| compound | space group | functional | volume per atom [Å^3/atom] |
|---|---|---|---|
| SrGe5Te6 | C2/m | PBEsol | 27.5 |
| Ba2SeTe | P4/nmm | MACE-MPA-0 (machine-learned potential) | 47.7 |